First-principles data

- ordered Ni$_3$Ga$_{1.5}$Al$_{0.5}$ (P2$_1$/m): DFT (r2SCAN) zz component of the Al electric-field-gradient tensor in its principal axis system 0.76 ×10²¹ V/m², η$_Q$(Al) 0.57, Al NQCC (absolute value) 2.68 MHz, highest-frequency Al NQR line 0.763 MHz
- V2CrPd9 (P4/mmm): DFT (r2SCAN) zz component of the V electric-field-gradient tensor in its principal axis system -1.03 ×10²¹ V/m², η$_Q$(V) 0.00, V NQCC (absolute value) 1.29 MHz, highest-frequency V NQR line 0.277 MHz